Computed values

Within PBEsol, B5N3P2 (Imm2) is found to have a bulk modulus B0 of 248 GPa.
Within HSE06, HfGa7 (Fm-3m) is found to have a bulk modulus B0 of 78 GPa.
B2AsP (Cm) was studied in PET-OMAD-S (machine-learned potential), where its bulk modulus B0 equals 151 GPa.
Sc2ZrZn6 (P6/mmm) was studied in MACE-MPA-0 (machine-learned potential), where its bulk modulus B0 equals 78 GPa.
Within PBEsol, NiAl5 (C2/m) is found to have a bulk modulus B0 of 107 GPa.
RhNiMg2 (P4/mmm) was studied in MACE-MPA-0 (machine-learned potential), where its bulk modulus B0 equals 97 GPa.
Within PBEsol, WPt (Pmma) is found to have a bulk modulus B0 of 330 GPa.
Within PET-MAD-S 1.6 (machine-learned potential), Ba2Al3InSe4Te4 (Pm) is found to have a bulk modulus B0 of 25 GPa.
Within PET-OMAD-S (machine-learned potential), SnGeSi2O8 (C2/m) is found to have a bulk modulus B0 of 247 GPa.
LaYSbTe (R3m) was studied in PBEsol, where its bulk modulus B0 equals 63 GPa.
CaAlSi (Imma) was studied in PET-OMAD-S (machine-learned potential), where its bulk modulus B0 equals 64 GPa.
Co4CuAgAl4 (Pm) was studied in EAM (force field) (remark: doubtful: it relaxed to a cell whose proportions differ from the given one's by over 8%), where its bulk modulus B0 equals 110 GPa.
Ti3Mo2Si2C7 (R3m) was studied in SevenNet-0 (machine-learned potential), where its bulk modulus B0 equals 189 GPa.
Within PBEsol, In4AlP5 (I-4) is found to have a bulk modulus B0 of 71 GPa.
MgGa2Te4 (I-4) was studied in r2SCAN, where its bulk modulus B0 equals 30 GPa.
BaNbAuAs2 (I-4m2) was studied in MACE-MPA-0 (machine-learned potential), where its bulk modulus B0 equals 60 GPa.